Calculations on a two-dimensional structure of HfSnSe2S2 with PET-OMat-S (machine-learned potential) yield a ΔE_f of -0.87 eV per atom.
With DFT-LDA, we obtain for Pd4SnPbGe2 (Cc) a ΔE_f of -0.46 eV per atom.